{"formula": "lithium barium arsenide (LiBaAs)", "sg": "P-6m2, #187", "xc": "HSE06", "calculated smallest direct gap [eV]": 1.22}
{"formula": "LiTiPtAl intermetallic", "sg": "F-43m, #216", "xc": "HSE06", "calculated smallest direct gap [eV]": 2.14, "calculated band gap including spin-orbit coupling [eV]": 1.63}
{"formula": "barium strontium germanide (BaSrGe)", "sg": "Pnma, #62", "xc": "HSE06", "calculated smallest direct gap [eV]": 0.33, "calculated band gap including spin-orbit coupling [eV]": 0.34}
{"formula": "SrB4O7", "sg": "P21212, #18", "xc": "HSE06", "calculated smallest direct gap [eV]": 9.65, "D_calc [g cm⁻³]": 4.03, "energy above the convex hull of competing phases [meV atom⁻¹]": 13, "experiment": "SrB4O7 (orthorhombic, Pmn21): density = 4.01 g/cm³ (single crystal)"}
{"formula": "ZnNiFeScO5", "sg": "P3m1, #156", "xc": "r2SCAN+U", "calculated smallest direct gap [eV]": 1.51}
{"formula": "YCF7", "sg": "P-3, #147", "xc": "r2SCAN+rVV10", "calculated smallest direct gap [eV]": 8.31}
{"formula": "cesium tantalum sulfide (CsTaS4)", "sg": "Cc, #9", "xc": "HSE06", "calculated smallest direct gap [eV]": 2.05, "D_calc [g cm⁻³]": 4.00, "energy above the convex hull of competing phases [meV atom⁻¹]": 19}
{"formula": "Cs4H2Te", "sg": "Cmmm, #65", "xc": "HSE06", "calculated smallest direct gap [eV]": 3.01}
{"formula": "Cu2Ga2O5", "sg": "P-1", "xc": "r2SCAN", "calculated smallest direct gap [eV]": 1.14}
{"formula": "RbAg(NO3)F", "sg": "P-6m2, #187", "xc": "HSE06", "calculated smallest direct gap [eV]": 3.67}
{"formula": "orthorhombic I TiO2", "xc": "HSE06", "calculated smallest direct gap [eV]": 3.62, "experiment": "band gap = 3.2 eV (brookite, direct)"}
{"formula": "Lu2Cr7N9", "sg": "R-3", "xc": "HSE06", "calculated smallest direct gap [eV]": 2.40, "D_calc [g cm⁻³]": 7.90, "energy above the convex hull of competing phases [meV atom⁻¹]": 65}
{"formula": "CaSO4", "sg": "P-3, #147", "xc": "r2SCAN", "calculated smallest direct gap [eV]": 6.62}
{"formula": "FeInTeO6", "sg": "P-421m, #113", "xc": "HSE06", "calculated smallest direct gap [eV]": 3.21}
{"formula": "La2NbO5", "sg": "P42/m", "xc": "r2SCAN", "calculated smallest direct gap [eV]": 1.46}
{"formula": "MgRu2Te5", "sg": "Pmn21", "xc": "r2SCAN+rVV10", "calculated smallest direct gap [eV]": 0.59}
{"formula": "yttrium gallium oxide (YGaO3)", "sg": "I41/a, #88", "case": "spin-unpolarized", "xc": "r2SCAN", "calculated smallest direct gap [eV]": 4.29}
{"formula": "magnesium beryllium oxide (MgBe3O4)", "sg": "P21, #4", "xc": "r2SCAN", "calculated smallest direct gap [eV]": 6.59}
{"formula": "copper iron oxide (Cu5FeO4)", "sg": "C2, #5", "xc": "HSE06", "calculated smallest direct gap [eV]": 1.95, "D_calc [g cm⁻³]": 5.27, "energy above the convex hull of competing phases [meV atom⁻¹]": 49}
{"formula": "lithium thallium sulfide (LiTlS2)", "sg": "P-3m1, #164", "xc": "HSE06", "calculated smallest direct gap [eV]": 1.99}
{"formula": "indium tin sulfide (In10SnS14)", "sg": "Pm, #6", "xc": "HSE06", "calculated smallest direct gap [eV]": 1.80}
{"formula": "yttrium zirconium oxide (Y2Zr2O7)", "sg": "P-1, #2", "xc": "HSE06", "calculated smallest direct gap [eV]": 5.57, "calculated band gap including spin-orbit coupling [eV]": 5.56}
{"formula": "FeSiO4", "sg": "C2/c", "xc": "r2SCAN+U", "calculated smallest direct gap [eV]": 0.40}
{"formula": "ScOBr", "sg": "Pmmn, #59", "xc": "HSE06", "calculated smallest direct gap [eV]": 4.90}